DFT results

Cd5Al2Te8 (space group No. 119) by r2SCAN+rVV10 → magnetic moment 0.00 Bohr magnetons per atom
Hf2AlGe3 (space group Amm2), (102) surface by r2SCAN → specific surface energy 1.48 J/m2
ordered Mg0.25Zn0.75S (space group No. 215) by DD-RSH-CAM with spin-orbit coupling → theoretical lowest direct band-to-band transition energy minus band gap in DD-RSH-CAM 0.00 eV
Sr2LaO3 (space group No. 71) by r2SCAN → E_f -2.94 eV atom⁻¹
SbSeBr (space group No. 62), (201) slab by r2SCAN+rVV10 → specific surface energy 0.22 J/m2
La2O2S (space group P-3m1), temperature: 300 by Boltzmann equation in PET-OMat, on a structure that the potential relaxed and DFT didn't → average phonon thermal conductivity at 300 K from Boltzmann transport with an ML potential 8.53 W m⁻¹ K⁻¹, MLIP-BTE lattice thermal conductivity κL in the best-conducting direction at 300 K 9.32 W m⁻¹ K⁻¹, lowest directional lattice thermal conductivity at 300 K from the Boltzmann transport equation with a machine-learning interatomic potential 6.96 W m⁻¹ K⁻¹, highest-to-lowest directional ratio of lattice thermal conductivity κl at 300 K obtained by solving the BTE with a machine learning potential (MLP) 1.34, mean lattice contribution to the thermal conductivity at 300 K with all elements monoisotopic (Boltzmann equation, machine-learnt potential) 8.55 W m⁻¹ K⁻¹, mean relative phonon linewidth at 300 K (BTE, machine-learning potential) 2.07 %; vs expt.: thermal conductivity = 0.05 W/(cm K) (hexagonal, single crystal)
VW2Mo2 (space group No. 12) by r2SCAN, with independent particles → optical constant k of the film at 193 nm 3.21, film refractive index at 193 nm 1.13, thickness for OD 3 at 193 nm 34 nm
ordered Sn0.25Ge0.5Si0.25 (space group No. 122) by Boltzmann equation in r2SCAN → coherence fraction κC/(κP + κC) at 300 K from r2SCAN BTE calculations 0.58 %, ratio of maximum to minimum directional lattice thermal conductivity at 300 K from the Boltzmann transport equation with the r2SCAN functional 1.17, lowest directional κL at 300 K (r2SCAN, phonon BTE) 26.14 W m⁻¹ K⁻¹, mean relative phonon linewidth at 300 K (BTE, r2SCAN) 0.26 %, directionally averaged lattice thermal conductivity κL at 300 K from the r2SCAN phonon BTE 29.04 W m⁻¹ K⁻¹
NaNi2Ge (space group No. 194) by r2SCAN → mass density 4.98 g/cm^3, formation energy with respect to competing phases 107 meV per atom, cohesive energy (E_coh) 3.66 eV atom⁻¹, D(EF) 0.46 per eV per atom
Ag2CuSbTe4 (space group I-42m) by HSEsol → volume per atom 30.3 Å^3/atom
Ti2VMo2 (space group R-3m), (11-20) surface by r2SCAN → E_vac − EF 4.44 eV
Sr5Ti5O13 (space group No. 83), double counting: fixed, bands: r2scan, kelvin: 600 by r2SCAN+DMFT at 600 K with a fixed double counting, paramagnetic, with an assumed rate for phonons (remark: with mostly assumed scattering) → DMFT resistivity in the paramagnetic state at 600 K 321 μΩ cm, paramagnetic DMFT Seebeck coefficient at 600 K -48 μV/K
Sc3SbO (space group No. 221) by r2SCAN+rVV10 → mass density 5.27 g/cm^3, formation energy with respect to competing phases 214 meV per atom, cohesive energy (E_coh) 5.30 eV atom⁻¹, D(EF) 1.04 per eV per atom
Na2WO4 (space group Fd-3m) by perturbation theory (r2SCAN+U) → ε_inf specified in the AMSET settings 2.7
LaBiTe (space group Pnma), (001) surface by r2SCAN+rVV10 → IP 4.17 eV
CoBe2 (space group No. 227) by r2SCAN → mass density 5.10 g/cm^3, formation energy with respect to competing phases 30 meV per atom, cohesive energy (E_coh) 4.30 eV atom⁻¹, D(EF) 0.66 per eV per atom